Computed values

[r²SCAN] Zr3RhPt2Zn3 (P-62m): electron occupation of the 3d subshell per zinc atom = 9.9, centre of gravity of the occupied Zn 3d states with respect to the Fermi energy = -7.26 eV
[r²SCAN] TaNi6Zn5 (Cmmm): shortest Ni–Zn distance = 2.48 angstrom, shortest Ta–Ni distance = 2.53 angstrom
[r²SCAN] Sr2Cu(SeO3)2Cl2 (P2_1/c): hole eff. mass (b direction) = 8.4 m_e, hole effective mass at 7° from the a axis = 14 m_e, hole effective mass at 7° from the c* axis = 31 m_e
[r²SCAN] Sc3RhInGa2Ge2 (Amm2): rhodium electric field gradient (Vzz) = -3.19 ×10²¹ V/m², asymmetry parameter of the electric field gradient at Rh = 0.78, indium electric field gradient (Vzz) = -13.2 ×10²¹ V/m², asymmetry parameter of the electric field gradient at In = 0.40, In NQCC (absolute value) = 247 MHz, highest NQR transition frequency for In = 40.6 MHz